Calculated properties

BiNb₃O₉ (bismuth niobium oxide) (P2₁/m) by HSE06 → magnetic moment 0.00 μB/atom
PtAlSi (platinum aluminum silicide) (F-43m) by GGA-PBEsol → volume 16.2 Å³/atom
LiBeVO₄ (lithium beryllium vanadium oxide) (I-4) by r2SCAN, harmonic → lowest optical phonon at Γ (negative if imaginary) by r2SCAN 228 cm⁻¹, highest phonon at Γ without the LO shift by r2SCAN 890 cm⁻¹, lowest phonon among the waves that double the cell (negative if imaginary) by r2SCAN 83 cm⁻¹, most imaginary phonon (negative, or 0 if there is none) by r2SCAN 0 cm⁻¹, top of the phonon spectrum by r2SCAN 985 cm⁻¹, mean phonon frequency by r2SCAN 470 cm⁻¹
CuAu-I-type MnPd(1 0 1) surface by RPBE (remark: on (101), nearest to Mn) → energy of CO2's fragments side by side in RPBE 0.13 eV
Au-Hg compound Au₇Hg (I4/mmm), (1 1 6) face by r²SCAN → surface energy 0.78 J/m2
CsMnO4 (Pnma) by HSE06 → computed least direct gap 3.48 eV, computed band gap with spin-orbit coupling 3.45 eV
Sr₂CaO₃ (strontium calcium oxide) (P-3m1) by r²SCAN → magnetic moment 0.00 μB/atom
Pd5AlTe (P4/mmm) by r²SCAN → shear modulus 46 GPa, Young's modulus 123 GPa
YZrSiAsS2 (P4/nmm) by r²SCAN → volume 18.8 Å³/atom
NaInH₄ (sodium indium hydride) (Cmcm) by r²SCAN → magnetic moment 0.00 μB/atom
Ba-Ca-Ni compound Ba₂Ca₂Ni₁₃ (R-3m) by r²SCAN → density 5.58 g/cm³, energy above competing phases 33 meV/atom, cohesive energy 4.07 eV/atom, states at Fermi level 0.84 per eV per atom
As₁₀S₃₀Sc₃₁ (P-1) by r2SCAN+rVV10 → density 3.49 g/cm³, energy above competing phases 67 meV/atom, cohesive energy 5.56 eV/atom, states at Fermi level 0.18 per eV per atom